First-principles data

LAK predicts that HfTiV4H8 (I-4) (remark: doubtful: it includes the strain energy of another functional's geometry) has a mixing energy relative to HfV2H4 and TiV2H4 in the I41/a structure of 1.659 meV per atom.